First-principles data

DFT-r2SCAN run on La5N4F (Immm), (011) surface, ending in F over La finished: workfunction = 1.28 eV
DFT-r2SCAN run on ScCo2RuC (P4/mmm), (001) surface, ending in Co2C over ScRu finished: workfunction = 4.84 eV
DFT-r2SCAN run on ScAu4(121) surface (I4/m, no. 87), top layer ScAu4, then ScAu4 finished: workfunction = 4.66 eV
DFT-r2SCAN run on CePt2B (P6222), (10-10) surface, ending in Pt over Ce2B2 finished: workfunction = 3.10 eV
DFT-r2SCAN run on ThCr2Si2-type BaRu2As2(101) surface, top layer half a layer of Ba, then Ru finished: workfunction = 2.86 eV
DFT-r2SCAN run on Ni7Pt (Fm-3m), (110) surface, ending in 4 Ni over Ni3Pt finished: workfunction = 4.36 eV
DFT-r2SCAN run on Ca2Al3Si4(101) surface (Cmc2_1, no. 36), top layer half a layer of Ca, then Ca and Al2Si2 finished: workfunction = 3.09 eV
DFT-r2SCAN run on VAu5 (Cmmm), (110) surface, ending in half a plane of Au over Au and Au finished: workfunction = 4.93 eV